Calculated properties

Au₂Sn [I4/mmm, tetragonal], (101) slab, film thickness 17.0 Å | DFT (PBEsol) | surface energy 0.78 J/m2
Ti5C4O [Immm], (001) surface, 7.6 Å film | HSE06 hybrid DFT (remark: doubtful: it includes the strain energy of another functional's geometry) | surface energy 3.65 J/m2
IrAsTe [Pmn2₁, orthorhombic], (100) slab, film thickness 5.9 Å | TM (remark: doubtful: it includes the strain energy of another functional's geometry) | surface energy 1.55 J/m2
Mg₂RhSi [P6₃/mmc, hexagonal], (10-10) slab, film thickness 10.8 Å | DFT-LDA (remark: doubtful: it includes the strain energy of another functional's geometry) | surface energy 1.86 J/m2
Mg₂RuH₆ [Fm-3m, cubic], (111) slab, film thickness 11.4 Å | BLYP (remark: doubtful: it includes the strain energy of another functional's geometry) | surface energy 0.25 J/m2
LaY4 [R-3m], (0001) surface, 14.4 Å film | DFT (PBEsol) | surface energy 1.04 J/m2
Ta₃Mo₅ [I4/mmm, tetragonal], (100) slab, film thickness 11.2 Å | DFT (PBEsol) | surface energy 3.07 J/m2
PtCu4Ga [P-3m1], (11-20) surface, 4.1 Å film | SG4 (remark: doubtful: it includes the strain energy of another functional's geometry) | surface energy 1.51 J/m2